{"formula": "LiAg₂", "sg": "P2/m", "case": "uniaxial strain ∥ [010]: +1.5%", "xc": "PBE", "density of states within about 0.2 eV of the Fermi level [states/eV per atom]": 0.256}
{"formula": "Pt₃Al", "sg": "Pm3̄m", "case": "under biaxial strain of +1.6% in the (001) plane", "xc": "PET-OMat-S (machine-learned potential)", "energy relative to the unstrained cell [meV/atom]": 5.201, "mean in-plane stress, positive in tension [GPa]": 3.293}